Simulation summary

Calculations on the (010) ordered Ba₀.₂Sr₀.₈O surface (C2/m, no. 12) (7.3 Å film) with HISS yield a calculated band gap of 3.28 eV.

Calculations on a neutral vacancy on the Al sublattice in Sr₂AlGeAs (P-1, no. 2) (30-atom cell, from the pure elements) with HSE (remark: doubtful: it includes the strain energy of another functional's geometry) yield a defect formation energy of 1.37 eV.